Calculated properties

## ZnAl2TaS6 (space group R-3m)
r²SCAN+rVV10 results
crystallographic density Dx: 4.13 g/cm³
decomposition energy (negative if stable): 122 meV per atom
cohesive energy (E_coh): 4.69 eV/atom
D(EF): 0.24 per eV per atom

## monoclinic MoTaGaO7 (space group P21/c), non-spin-polarized
r²SCAN+rVV10 results
formation enthalpy: -2.45 eV/atom